Calculated properties

With r2SCAN meta-GGA, we obtain for the C_O–In_Hf complex in monoclinic hafnium oxide [P21/c] (remark: the host may rearrange around C_O–In_Hf(+2)) a complex binding energy (energy cost of separating the pair) for C_O^{•••} + In_Hf′ → (C_O-In_Hf)^{••} of 1.17 eV.